Simulation summary

## Ba2TaO4 (I4/mmm), (001) surface, 19.9 Å film
DFT (r2SCAN) results
mean density of states in a window of roughly ±0.2 eV centred on EF: 0.329 states/eV per atom

## RhSr2(110) (Fm-3m, cubic), 10.2 Å slab
SCAN+rVV10 results
mean density of states in a window of roughly ±0.2 eV centred on EF: 0.867 states/eV per atom